DFT results

Heusler MgNi2Sb; r²SCAN; energy below which phonons contribute half of the electrical resistivity at 77 K 8.2 meV
La3Pd2CuIn3 in P-62m; r²SCAN; energy below which phonons contribute half of the electrical resistivity at 77 K 10 meV
TiNbMo in P3m1; r²SCAN; energy below which phonons contribute half of the electrical resistivity at 77 K 17 meV
NiAs-type PdSb; r²SCAN; energy below which phonons contribute half of the electrical resistivity at 77 K 7.4 meV
CaScPt2 in P4/mmm; PBEsol+SOC; energy below which phonons contribute half of the electrical resistivity at 77 K 7.4 meV
Mg2Th in Fd-3m; PBEsol+SOC; energy below which phonons contribute half of the electrical resistivity at 77 K 6.9 meV
ScZn2 in P63/mmc; r²SCAN; energy below which phonons contribute half of the electrical resistivity at 77 K 16 meV
Ga2O6Ti7 in C2/m; r²SCAN; energy below which phonons contribute half of the electrical resistivity at 77 K 16 meV